DFT results

crystal & symmetry & case & method & remark & result \\
\hline
LaIn$_{3}$ & No. 221 & spin-orbit: if heavy & r²SCAN & - & logarithmic average phonon frequency ω$_{log}$ in r2SCAN, including any spin-orbit correction 9.5 meV; intrinsic London penetration depth from r²SCAN, with any correction for spin-orbit coupling 42 nm; r2SCAN superconducting coherence length in the clean limit, including any spin-orbit correction 505 nm; superconducting gap variation across the Fermi surface (r2SCAN, SOC-corrected where applicable) 30 %; λ × mean-squared phonon energy 70.1 meV² \\
LiTi3O6 & C2/m & - & r²SCAN & the magnetic order is undecided & highest magnetic moment on any atom 0.29 μB; saturation magnetic polarisation J$_{s}$ 0.05 T; magnitude of the spin polarisation P at the Fermi energy 27 %; energy by which FM order is favored over the best competing order 1 meV per magnetic atom \\
SrLaMgTaO$_{6}$ & No. 7 & - & r2SCAN+rVV10 & - & rigidity modulus 85 GPa; Young modulus 215 GPa \\
ordered Ta$_{0.75}$Nb$_{0.25}$C & No. 65 & - & the bands' velocities (r2SCAN, with PBEsol's spin-orbit correction) & - & r2SCAN plasma energy including any spin-orbit correction 7.36 eV \\